Simulation summary

[SCAN] Li₇NaO₄ (P4̄3m) (remark: doubtful: it includes the strain energy of another functional's geometry): E_mix (ref. Li₂O and Na₂O, both Fm3̄m) = 59.90 meV/atom